Simulation summary

r2SCAN+rVV10 predicts that NMe3 adsorbed on Si(100)-(2×1), with one H on each dimer atom (0.85 intact molecules per nm²) has a shortest adsorbate-surface H···H contact (non-bonded) of 2.27 angstrom.
DLPNO-CCSD(T)/CBS//B3LYP-D4 plus ωB97M-V/SMD solvation gives the aqueous reaction H3PO4 + Nb(O)(OH)2(NHNb(O)(OH)2) → P(O)(OH)2(ONb(O)(OH)2) + Nb(O)(OH)2(NH2) (undissociated molecules at 1 mol/L in pure water, no explicit solvent) (remark: checked against only a few measurements) a ΔG of reaction (25 °C) of -80.7 kJ/mol.
transition-state theory on ωB97M-V//r2SCAN+rVV10 predicts that the ligand transfer O* + COCl2 → O-COCl* + Cl*, which hands Cl to a top Ga atom (originally bonded to 3 O) on β-Ga₂O₃ (010), clean surface (in-plane supercell area: 1.37 nm2) (remark: not checked against measurements; the surface is metastable, as it has a lower form) has a log10 of the kinetic constant in s⁻¹ for the adsorbed molecule passing over the barrier at 150 °C of 7.7, a log10 of the kinetic constant in s⁻¹ for the adsorbed molecule passing over the barrier at 250 °C of 8.5 and a log10 of the kinetic constant in s⁻¹ for the adsorbed molecule passing over the barrier at 350 °C of 9.1.
PBEsol on HSE06 geometries gives the model's 2 Si atoms bonded to three O and one N in the amorphous SiO2 on the channel's upper face in a stack of HfO₂/nitrided SiO₂ bilayer on a (001)-oriented silicon substrate (remark: atoms' shifts narrowly missed their lab check; one small model of the interface; the frozen core made Si's shifts 12% too large in test molecules; includes this model's interface dipole) an average Si 2p binding-energy shift in the initial-state approximation, referenced to the mean of the interior Si atoms of 0.97 eV, a minimum initial-state Si 2p core-level shift relative to the mean line inside the Si of 0.55 eV and a maximum initial-state Si 2p CLS with respect to the Si-interior average of 1.38 eV.
DFT (r2SCAN) predicts that an O atom (of a hydroxyl; neighbours Ga at 1.89 Å (which has 4 O), Zn at 2.02 Å (4 O); H at 0.973 Å; 0.97 Å from the defect) at interstitial H (charge +1; as a hydroxyl; nearest metals Ga at 2.4 Å, Zn at 2.5 Å, Ga at 2.7 Å, Ga at 3.4 Å and Zn at 3.5 Å) in a-InGaZnO₄ (low density, 5.24 g/cc) (remark: such values missed their lab check; a learned potential made the glass) has a ¹⁷O quadrupolar coupling constant C_Q of -6.72 MHz and a ηQ of 0.69.
HSE06+rVV10 on r2SCAN+rVV10 geometries predicts that one Ru atom on free-standing monolayer 1T-HfS2 with one S vacancy in the upper face (where it lands from above, in a periodic sheet of 47 atoms) has a highest occupied level relative to vacuum on the atom side of -6.03 eV and an E_LUMO − E_vac (atom side) of -4.75 eV.
rev-vdW-DF2 predicts that the reaction Ir(acac)(CO)2* → Ir(CH3C(O)CC(CH3)O)(CO)2* + H* on Ir(111) precovered with 7.4 Si per nm² (1.61 nm² cell, acac: acetylacetonate) has a breaking C-H bond distance at the TS of 1.65 angstrom, a modulus of the imaginary harmonic frequency of the transition structure on a rigid slab of 1261 cm-1, a net charge on the adsorbate at the saddle point (Bader partitioning) of -1.02 e and a ZPVE correction to the forward barrier height of -0.18 eV.
LAK gives interstitial H in a stack of monoclinic HfO2(010) between Mo(110) electrodes (1.2 Å from the electrode's outer plane at interface 1, 9.4×10¹³ per cm²) (remark: one site in one model; not checked against measurements) a defect formation energy at the electrode Fermi level, referenced to H₂ molecules of -0.56 eV.